DFT results

Fe2NiCuN in P4/mmm | r²SCAN | N 2p orbital occupancy per atom 4.4 | barycentre of the filled part of the N 2p band referenced to the Fermi energy -6.85 eV
CsBC₃BrF₉ in P2₁3 | r²SCAN | hull distance 368 meV atom⁻¹ | cohesive energy 4.37 eV/atom | density 3.00 g/cm^3